1. Rh-on-Rh(111) thermal ALD (Rh(EtCp)(CO)2 → O3 → H2), doses: 10 Pa for 2 s then 100 Pa for 10 s then 100 Pa for 10 s, with 5 s purges: a mean-field microkinetic model on optB88-vdW//rev-vdW-DF2 (worse than guessing on published processes) (remark: this model missed its lab check; depends on steps whose barriers are unknown; the model has no sink for the precursor's carbon, so any that stays limits growth; no sign that the precursor is stable) highest temperature of the ALD window, scanned from 50 to 400 °C 400 °C
2. thermal ALD of Ru on Ru(0001) using Ru(Me-amd)2(CO)2 and O3, doses: 10 Pa for 2 s then 100 Pa for 10 s, with 5 s purges, Me-amd: N,N'-dimethylacetamidinate: a mean-field microkinetic model on r2SCAN+rVV10//rev-vdW-DF2 (worse than guessing on published processes) (remark: this model missed its lab check; the model has no sink for the precursor's carbon, so any that stays limits growth; no sign that the precursor is stable) highest temperature of the ALD window, scanned from 50 to 400 °C 400 °C